Within MACE-MPA-0+D3(BJ) (machine-learned potential), ordered NaSbTe₀.₅Se₁.₅ (space group Pm) is found to have a ΔH_f of -0.63 eV per atom. MgCr2Se4 (space group Fd-3m) was studied in PBEsol, where its ΔH_f equals -0.67 eV per atom. Within LDA, Ge₂P₃Si (space group Cm) (remark: doubtful: it includes the strain energy of another functional's geometry) is found to have a ΔH_f of -0.04 eV per atom. Na₃PSe₄ (space group P4̄2₁c) was studied in revTPSS (remark: doubtful: it includes the strain energy of another functional's geometry), where its ΔH_f equals -0.81 eV per atom. Within r²SCAN, Ag₂Cd₃Ni₂Sn₃ (space group Pm) is found to have a ΔH_f of 0.01 eV per atom. Within LDA, a sheet of CrFeBr6 (space group R3) (1 layer) (remark: not the ground state; doubtful: it includes the strain energy of another functional's geometry) is found to have a ΔH_f of -0.88 eV per atom. Within LDA, HfMo₂Se₈W (space group Pmm2) (remark: doubtful: it includes the strain energy of another functional's geometry) is found to have a ΔH_f of -0.74 eV per atom. Within PBE, Ga7AsP3Sb3 (space group R3) is found to have a ΔH_f of -0.26 eV per atom.